DFT results

crystal & symmetry & method & site-averaged Ni spin moment (incl. induced contributions) [μ_B] \\
\hline
Na3NiSc2O6 & C2/m, #12 & r2SCAN+U & 1 \\